hydroxylated monoclinic HfO2(-111), with 2.3 terminal OH and 2.3 bridging OH per nm², C atom (bonded to 2 C and N) of intact adsorbed aniline, coverage 0.76 per nm² | PBEsol ΔSCF on r²SCAN+rVV10 geometries (remark: its lab check passed, but had no case like this) | EB(C 1s) (adsorbate-free surface E_vac = 0, calibrated to one experimental line) 291.09 eV
(101) surface of α-cristobalite SiO₂ with a single-silanol density of 4.9 nm⁻², C atom (in C16H41HfN4; bonded to 3 H and C; 3.0 Å above the adsorbate-free surface's top heavy atom; one of 7 alike) of reacted Hf(NEt2)4 (turned into C16H41HfN4 (with H from the slab, on O)), coverage 0.61 × 10¹⁴ cm⁻² | HSE06 ΔSCF on r²SCAN+rVV10 geometries (remark: its lab check passed, but had no case like this; other products may be lower) | EB(C 1s) (adsorbate-free surface E_vac = 0, calibrated to one experimental line) 289.79 eV